Simulation summary

formula & system & method & remark & metastable E(3-/4-) - E_VBM [eV] & metastable E_CBM - E(3-/4-) [eV] \\
\hline
monoclinic hafnia & missing hafnium atom (V_Hf) & hybrid DFT (HSE06) & v_Hf(-4) may not be converged & 1.89 & 3.80 \\